DFT results

Calculations on Y2IrPt3Al4 [P-4m2] with r²SCAN yield a lattice constant a of 4.180 Å and a lattice constant c of 10.36 Å.
Calculations on a neutral vacancy on the hafnium sublattice (site 2 of 2) in TiHf₂C₃ [No. 164] (48-atom cell, from the pure elements) with GGA-PBEsol (remark: doubtful: the cell's symmetry or starting geometry may have kept it from a lower structure) yield a defect formation energy of 9.9 eV.